DFT results

Formula, Space group, Method, Result
TaRhIrAl, I-4m2, r2SCAN, DOS at the Fermi level 0.21 per eV per atom
AlGa₄Cu₃Y₂, "P4̄m2, #115", r2SCAN, bulk modulus B 101 GPa
Pt₉TiZr₂, "P4/mmm, #123", r2SCAN, unscreened Drude plasma energy 1.96 eV; lowest bare plasma energy over all polarisations 1.64 eV; position of the lowest plasmon resonance 12.47 eV; opaque-surface solar absorptance α_sol 42 %; visible light transmittance of a 10 nm film 10 %; hyperbolic spectral bandwidth Δ(ħω) 0.00 eV
ZrZnCsTe₃, "P2₁/m, #11", r2SCAN+rVV10, modulus of the Zr atomic spin moment with SO coupling 0.57 μ_B
PdPmSb, "F4̄3m, #216", r2SCAN+rVV10, m*_DOS (electrons) 2.2 m0; effective density of states for electrons at room temperature 8.3e+19 cm⁻³; energy separation to the next conduction band 1.94 eV; hole effective mass 0.23 m0; hole density-of-states effective mass 0.66 m0; 300 K effective density of valence-band states NV 1.3e+19 cm⁻³
K₄HI₂Cl, "P2/m, #10", r2SCAN+rVV10, occupation n_3p per K atom 6.0; centre of gravity of the occupied K 3p states with respect to the top of the valence band -12.99 eV; occupation n_1s per H atom 1.6; centre of gravity of the occupied H 1s states with respect to the top of the valence band -0.11 eV; occupation n_5p per I atom 5.7; centre of gravity of the occupied I 5p states with respect to the top of the valence band -1.28 eV
GaHf, "I4₁/amd, #141", r2SCAN, ρλ product along the least favorable axis 40.5 ×10⁻¹⁶ Ω m²
C₁₄H₁₂Cl₂N₂O₂Os, "C2/c, #15", r2SCAN+rVV10, nearest-neighbour H–C distance 1.08 Å; nearest-neighbour C–O distance 1.15 Å; nearest-neighbour N–C distance 1.34 Å; nearest-neighbour C–C distance 1.38 Å; nearest-neighbour Os–C distance 1.86 Å; nearest-neighbour Os–Cl distance 2.41 Å